Computed values

According to harmonic transition-state theory on r2SCAN+rVV10//rev-vdW-DF2, the reaction CH3CH2C(O)CHCHCHCH* + O* → CH3CH2C(O)CHCHCHC* + OH* on the Ru(0001) surface (remark: the same calculation in rev-vdW-DF2 missed its lab check on barriers) has a log₁₀(k_1/s⁻¹), forward step, per site with θ = 1 for each adsorbed reactant, T = 200 °C of -3.2, a log₁₀(k_1/s⁻¹), forward step, per site with θ = 1 for each adsorbed reactant, T = 300 °C of -0.4, a log₁₀(k_1/s⁻¹), forward step, per site with θ = 1 for each adsorbed reactant, T = 400 °C of 1.7 and a 300 °C reverse rate constant per site at unit coverages, log10(k/s⁻¹) of 3.1. According to harmonic transition-state theory on rev-vdW-DF2, the reaction Ir(EtCp)(CO)2* → Ir(cyclo[C(CHCH3)CHCHCHCH])(CO)2* + H* on Ir(111) (remark: this method missed its lab check on barriers) has a log₁₀ of the forward rate constant k_f (s⁻¹) at 200 °C of 8.7, a log₁₀ of the forward rate constant k_f (s⁻¹) at 300 °C of 9.5, a log₁₀ of the forward rate constant k_f (s⁻¹) at 400 °C of 10.0, a 300 °C reverse rate constant per site at unit coverages, log10(k/s⁻¹) of 3.3 and a log10 of the reaction probability per incident gas molecule at 300 °C of 0.0. According to harmonic transition-state theory on RPBE//rev-vdW-DF2, CHCO(ads) → CHC(ads) + O(ads) on Rh(111) at an O precoverage of 6.0 nm⁻² (slab cell with a surface area of 1.01 nm²) (remark: the barrier may be too high, as the path starts above the reactants' lowest state; the layer rearranges into a higher form than its reference, and a lower one may exist) has a log₁₀ of the forward rate constant k_f (s⁻¹) at 200 °C of -16.4, a log₁₀ of the forward rate constant k_f (s⁻¹) at 300 °C of -11.3, a log₁₀ of the forward rate constant k_f (s⁻¹) at 400 °C of -7.8 and a 300 °C reverse rate constant per site at unit coverages, log10(k/s⁻¹) of 1.3. At the harmonic transition-state theory on optB88-vdW//rev-vdW-DF2 level, the elementary step *SiI → *I + *Si on Mo(321) (remark: the same calculation in rev-vdW-DF2 missed its lab check on barriers; the saddle is mainly another motion than the bond's breaking) shows a log₁₀ of the forward rate constant k_f (s⁻¹) at 200 °C of 11.3, a log₁₀ of the forward rate constant k_f (s⁻¹) at 300 °C of 11.5, a log₁₀ of the forward rate constant k_f (s⁻¹) at 400 °C of 11.6 and a 300 °C reverse rate constant per site at unit coverages, log10(k/s⁻¹) of -7.5. According to harmonic transition-state theory on RPBE//rev-vdW-DF2, the reaction CH3CH2CH3* → CH3CHCH3* + H* on Si-terminated C54-TiSi2(111) (remark: the reactant is unbound in this method, so this means little) has a log₁₀ of the forward rate constant k_f (s⁻¹) at 200 °C of -6.7, a log₁₀ of the forward rate constant k_f (s⁻¹) at 300 °C of -3.6 and a log₁₀ of the forward rate constant k_f (s⁻¹) at 400 °C of -1.3.